Calculated properties

Sr<sub>2</sub>Mg<sub>17</sub> in No. 194 | r²SCAN | permittivity at 633 nm (ε1): -24 | permittivity at 633 nm (ε2): 15
Ti<sub>2</sub>Ni<sub>2</sub>Sn in No. 127 | r²SCAN | permittivity at 633 nm (ε1): 0.90 | permittivity at 633 nm (ε2): 31